## CaPd5 (P6/mmm, #191), +0.8% equibiaxial strain in (0001)
PBEsol results
perpendicular strain ε⊥ along the (0001) normal: -0.580 %

## Sn2Si2CGe3 (R3m), -1% biaxial strain in the (0001) plane
PBEsol results
perpendicular strain ε⊥ along the (0001) normal: 0.424 %

## MgZn3O4 (P3m1, #156), -2% equibiaxial strain in (0001)
r2SCAN results
perpendicular strain ε⊥ along the (0001) normal: 1.994 %

## β-GaSe, +1.2% equibiaxial strain in (0001)
PBE+D3(BJ) results
perpendicular strain ε⊥ along the (0001) normal: -0.670 %

## ZrRuSi (P-62m, #189), -1% equibiaxial strain in (0001)
PBE results
perpendicular strain ε⊥ along the (0001) normal: 1.042 %

## WMoSe4 (P-6m2, #187), +2% equibiaxial strain in (0001)
PBE+D3(BJ) results
perpendicular strain ε⊥ along the (0001) normal: -0.768 %

## In4TeSeS2 (P3m1, #156), +3% equibiaxial strain in (0001)
PBE+D3(BJ) results
perpendicular strain ε⊥ along the (0001) normal: -2.619 %

## hexagonal MnSb, +2% equibiaxial strain in (0001)
PBE results
perpendicular strain ε⊥ along the (0001) normal: -1.098 %

## 2H delafossite CuAlO2, +1.2% equibiaxial strain in (0001)
PBEsol results
perpendicular strain ε⊥ along the (0001) normal: -0.390 %

## Au2AlPbO4 (P-6m2), +3% biaxial strain in the (0001) plane
PBE results
perpendicular strain ε⊥ along the (0001) normal: -1.682 %

## Y2InGa3N6 (P31m, #157), -1% equibiaxial strain in (0001)
PBEsol results
perpendicular strain ε⊥ along the (0001) normal: 0.870 %

## MgCdS2 (R-3m, #166), -0.75% equibiaxial strain in (0001)
PBE results
perpendicular strain ε⊥ along the (0001) normal: 0.546 %

## Ta4RuS8 (P-3m1, #164), +3% equibiaxial strain in (0001)
PBE+D3(BJ) results
perpendicular strain ε⊥ along the (0001) normal: -1.381 %

## VSeTe (P-6m2, #187), -1.2% equibiaxial strain in (0001)
rev-vdW-DF2 results
perpendicular strain ε⊥ along the (0001) normal: 1.367 %

## Na2MgSn (P6_3/mmc, #194), +1.5% equibiaxial strain in (0001)
PBEsol results
perpendicular strain ε⊥ along the (0001) normal: -0.453 %

## Mo2STe3 (P3m1, #156), +1% equibiaxial strain in (0001)
rev-vdW-DF2 results
perpendicular strain ε⊥ along the (0001) normal: -0.484 %